At the MACE-MPA-0 (machine-learned potential) level, SnAsSe$_{3}$ in P6$_{3}$mc, No. 186 (remark: doubtful: it includes the strain energy of another functional's geometry) shows a ΔH$_{f}$ of -0.23 eV atom⁻¹. At the r2SCAN level, a (10-10)-oriented La$_{6}$RuSn$_{2}$ surface in P-62m, No. 189 (7.3 Å thick film) shows a γ$_{surf}$ of 0.91 J/m^2.